LaAu3In4 (space group P4/mmm, #123) by r2SCAN -> density 10.35 g/cm³, energy above competing phases 2 meV/atom, cohesive energy 3.53 eV/atom, states at Fermi level 0.42 per eV per atom
Zn2InTe2Cl3 (space group C2) by r2SCAN -> density 4.04 g/cm³, energy above competing phases 38 meV/atom, cohesive energy 2.68 eV/atom
CsPbF3 (space group Pna2_1, #33) by r2SCAN -> density 5.95 g/cm³, cohesive energy 3.93 eV/atom [expt.: CsPbF3 (Pm-3m): density = 6 g/cm³]
Li2ScIn (space group Fm-3m) by PBE -> density 3.96 g/cm³, energy above competing phases 15 meV/atom, cohesive energy 2.68 eV/atom, states at Fermi level 0.29 per eV per atom